Computed values

Crystal  System  Theory  Remark  IE shift vs. bare film (from bulk Ev, avg. of both faces) [eV]
m-HfO2 (-101) slab in vacuum (P21/c, 8 cation layers)  HF adsorbed on both faces, 1 per 35 Å² on each  one-shot HSE06 on r2SCAN+rVV10 orbitals and geometries  not checked against measurements; sensitive to the arrangement of H  0.63
a free-standing (110) film of 4 cation layers cut from tetragonal (P42/nmc) ZrO2  indexed on a 3.6 × 3.6 × 5.2 Å cell, with 2 H2O taken up on each face per 26 Å² cell  r2SCAN+rVV10  not checked against measurements; the bare film was held to its symmetry; sensitive to the arrangement of H  -2.20